Compound & System & Theory & Remark & Change in work function after coating, taken as the vacuum-level step with band bending neglected [eV] \\
\hline
bare tetragonal SrTiO3(001), SrO-ended & ordered monolayer of the phosphonic acid C4H11O3P (R-PO(OH)2 → RPO3H* + H*, R = butyl, H* on a surface anion), 2.2 molecules per nm², 2 per cell & r²SCAN+rVV10 on rev-vdW-DF2 geometries & this kind of calculation missed its lab check; such changes were mostly too negative; protons moved, so the layer isn't quite the equation's product; includes a rearrangement of the surface & 2.04 \\